TaMo3 (P4/nmm, no. 129) / r²SCAN / bulk modulus: 258 GPa